- TeS5 [C2]: hybrid DFT (HSE06) calculated Eg^dir 2.38 eV
- KV3Si6O17 [Cc]: r²SCAN+U+rVV10 calculated Eg^dir 1.29 eV
- LaCo2AlO5 (lanthanum cobalt aluminum oxide) [P-1]: hybrid DFT (HSE06) calculated Eg^dir 3.62 eV, ρ_calc 6.39 g/cm3
- MnCuP (manganese copper phosphide) [R-3m]: hybrid DFT (HSE06) calculated Eg^dir 1.40 eV
- CdTe [P42/mnm]: HSE06+D3 calculated Eg^dir 1.79 eV, calculated band gap in the presence of spin-orbit coupling 1.49 eV, ρ_calc 5.65 g/cm3, energy above the convex hull of competing phases 72 meV per atom [expt.: CdTe (F-43m): band gap = 1.5 eV (bulk); CdTe (cubic, F-43m): density = 5.8544 g/cm³ (single crystal, 298 K); CdTe (zincblende, F-43m): band gap = 1.56 eV (300 K)]
- Ni2InGaO5 (nickel indium gallium oxide) [Cmcm]: r²SCAN+U calculated Eg^dir 2.28 eV
- Bi2FePdO6 [P-1]: r²SCAN+U+rVV10 calculated Eg^dir 1.07 eV
- Mn3SiO8 [P2/m]: r²SCAN+U calculated Eg^dir 1.30 eV